compound  symmetry  system  functional  remark  result
transition state for the gas-phase ligand-exchange reaction WOCl4 + In(CH3)3 → WO(CH3)Cl3 + In(CH3)2Cl  -  step 1 of 2 on the singlet surface  ωB97X-D3(BJ)  -  r(In–Cl) for the bond made in the reaction 2.58 Å; Mayer bond index of the In-Cl bond that the reaction creates 0.35
amorphous In-Zn-O with In:Zn = 1:2  -  Zn atom (neighbours O at 1.91, 1.98, 2.02 and 2.10 Å; nearest metal In at 2.91 Å; 2.51 Å from the defect) at an O vacancy (charge +2; the missing O was bonded to 1 In and 3 Zn; nearest metals Zn at 2.5 Å, In at 2.8 Å, Zn at 2.9 Å, Zn at 3.0 Å and Zn at 3.1 Å)  HSE06 ΔSCF on r2SCAN geometries  not checked against measurements; a learned potential made the glass; without the cell's charged background, about 0.2 eV higher per unit of positive charge  Zn 2p core-level binding energy shift relative to the Zn average in the defect-free film 0.72 eV
reaction CH* → C* + H* on Al-terminated Al3Ti(110) precovered with 10.7 C per nm²  -  lateral cell area: 1.4 nm²  rev-vdW-DF2  this method missed its lab check on clean surfaces' barriers; the layer has a lower arrangement that the search missed; the surface itself rearranges; counts from the reactant's rearranged layer; may include a further rebuilding of the surface  ΔΔE_TS (covered − clean, each vs. gas phase) -0.15 eV
an O vacancy near the interface of Al2O3 on Si(001)  -  1.0 Å into the amorphous Al2O3 from interface 2, the lower (001) face of Si against Al2O3, at a site bonded to 2 Al + 1 Si  HISS  one site in one model; shallow levels aren't counted; a nearby site is lower; a lower state of another sort isn't counted  stable charge state throughout the Si band gap 0.00 e
β-ZrF4(100) with one ZrF4 adunit  -  reaction ZrBr3* + F* + SiBr4(g) → ZrBr4* + SiFBr3(g) at the added Zr atom (originally bonded to 6 F), A = 1.54 nm² per surface cell  rev-vdW-DF2//r2SCAN+rVV10  not checked against measurements; a state may be metastable  energy change on ligand uptake -0.09 eV
rock-salt MgO  -  Li replacing Mg complexed with Li replacing Mg, charge -1, spin 1/2, about C2v symmetry, nucleus: Mg with 6 O at 2.06 to 2.14 Å, 4.78 Å from the atom with the most spin, mean of 2 alike  r2SCAN on HSE06 geometries  HSE06, which gave the structure, may spread the hole too far; the isotropic part lacks core polarization  ²⁵Mg Fermi contact term a_iso 0.57 MHz; ²⁵Mg axial hyperfine parameter b (A∥ = a + 2b) -0.13 MHz
F out-diffusion at the Si/Ti-terminated C54-TiSi2(131) surface  -  axes a < b < c, the most weakly bound atom of an adsorbed layer of 5.4 F atoms/nm² (4 per cell), with the others left on the surface, from its most stable site 2.15 to 4.3 Å deep to that up to 2.15 Å deep  rev-vdW-DF2 + harmonic transition-state theory  not checked against measurements; metastable, as a structure with a displaced host atom lies lower; the saddle leads to a state with a displaced host atom  log10 k (k in s⁻¹) at 200 °C 0.0; log10 k (k in s⁻¹) at 300 °C 2.2; log10 k (k in s⁻¹) at 400 °C 3.8
the reaction HfH(NH2)CpCl* → HfH(NH2)(Cp)* + Cl* on Hf/N-terminated HfN(100)  -  -  rev-vdW-DF2  this method missed its lab check  reaction barrier measured from the adsorbed reactant 0.38 eV
Al-terminated θ-CuAl2(110) / 3 atomic planes of N-terminated rock-salt TiN(111) / Al-terminated θ-CuAl2(110) junction  -  bottom layer first, near-coincidence cell with 7, 19 and 7 surface unit cells, strain no more than 1.8%, twist angles between neighbouring crystals' close-packed directions θ_1 = 10°, θ_2 = 10°  RPBE  the same calculation in r2SCAN missed its lab check; an idealized interface; a layer is distorted or partly rebuilt; a lower structure may exist  W_ad between TiN and the overlying CuAl2 1.14 J/m^2
(Zn, Zr) co-doped layered hexagonal AlN with 8.33% Zn and 8.33% Zr on the cation sites, layers held flat  -  Al40Zn4Zr4N48 SQS supercell, one configuration, coherent with wurtzite (0001) at 0% biaxial strain  r2SCAN+rVV10  not checked against measurements  relative energy with respect to the wurtzite film 357.0 meV per formula unit
wurtzite AlN  #186  B replacing Al complexed with a N monovacancy, charge 0, spin 1/2, about Cs symmetry, nucleus: N with 1 B at 1.60 Å and 3 Al at 1.90 to 1.94 Å, 1.6 Å from the atom with the most spin  DFT-HSE06  -  ¹⁴N isotropic hyperfine coupling constant 14.1 MHz; ¹⁴N anisotropic hyperfine constant b (A∥ = a + 2b) 1.80 MHz; C_Q(¹⁴N) 1.34 MHz; asymmetry parameter η 0.32; Voronoi spin population of the atom 0.045 electrons; site-projected net spin of s character (PAW sphere) 0.004 electrons
β-Ga2O3(010) fluorinated with 2.9 terminal F and 8.7 bridging F per nm²  -  surface Ga atom (bonded to 2 O and 2 F, and to 2 Cl of the adsorbate; 0.9 Å below the adsorbate-free surface's top heavy atom) beside reacted HfCl4 (split into Cl3Hf (on F and Ga) and Cl (on Ga)), surface coverage 0.73 nm⁻²  PBEsol ΔSCF on r2SCAN+rVV10 geometries  its lab check passed, but had no case like this; the surface is metastable, as it has a lower form; its calibration, in a metal, may not carry over; other products may be lower  Ga 2p3/2 BE (vs. E_vac of the adsorbate-free surface, one-point calibration to experiment) 1125.04 eV